Simulation summary

| Crystal | Symmetry | System | Method | Remark | Volume per atom [Å³/atom] |
|---|---|---|---|---|---|
| LaIrGe3 (lanthanum iridium germanide) | I4mm | - | HSE | - | 20 |
| AuNiO2 (gold nickel oxide) | P63/mmc | - | HSE12s | doubtful | 12 |
| intermetallic Nb3MoRu2 | Cmmm | under biaxial strain of -0.75% in the (001) plane | SOGGA | - | 15 |
| Sc2PdAu3 | P4mm | - | HSE | - | 18 |
| Ga3NP2 | I-4m2 | uniaxial [001] strain of -1% | GGA-PBEsol | - | 17 |
| Ag3AuTeSe | R3 | - | HSE | - | 24 |
| intermetallic MoNi5 | Cmmm | - | OFR2 | - | 11 |
| BaSrAsBr | R3m | - | vdW-DF2 | - | 39 |